crystal	symmetry	method	colour CIELAB (L*)	colour CIELAB (a*)	colour CIELAB (b*)	colour CIELAB (C*)
orthorhombic Y$_{3}$Al$_{11}$	Immm, orthorhombic	DFT-r2SCAN	84	0.00	0.00	0.00
monoclinic La$_{8}$AuZn$_{2}$	C2/m, monoclinic	DFT-r2SCAN	87	-2	2	3
tetragonal LaRhAsN	P4/nmm, tetragonal	DFT-r2SCAN	64	-2	-4	4
tetragonal ordered CaAu$_{2}$Ga$_{1.5}$Al$_{0.5}$	P$\bar{4}$m2, tetragonal	DFT-r2SCAN	86	-6	1	6